Computed values

According to DD-r2SCANH, ordered CuAlSe$_{1.5}$S$_{0.5}$ in #6 has a theoretical band gap of 4.27 eV.

At the hybrid DFT (HSE06) level, CdSr$_{2}$Si in #38 (on the lattice of Sr2InSi) shows a theoretical band gap of 0.00 eV.

At the hybrid DFT (HSE06) level, MoSiGe in #153 (-0.75% biaxial strain in the (0001) plane) shows a theoretical band gap of 0.51 eV.

According to hybrid DFT (HSE06), Al$_{5}$InAsSb$_{5}$ in #156 (at 6 GPa) has a theoretical band gap of 1.50 eV.